Simulation summary

KBiHf2O6 (potassium bismuth hafnium oxide) (I-42m) by MACE-MPA-0 (machine-learned potential) -> lowest optical phonon at the zone centre (negative if imaginary) -123.3 cm⁻¹
MgInAlO4 (magnesium indium aluminum oxide) (R3m), uniaxial strain ε = +2.4% along [0001] by DFT-PBEsol -> mean electron mass 0.30 m_e
Ge1 S2 Sn1 (R3m) by PET-OMAD-S (machine-learned potential) (remark: without LO-TO splitting) -> top optical phonon 278 cm-1
Au2In3Sb (gold indium antimonide) (R3m), biaxially strained by -1% in the (0001) plane by DFT-PBE -> volume 25 Å³/atom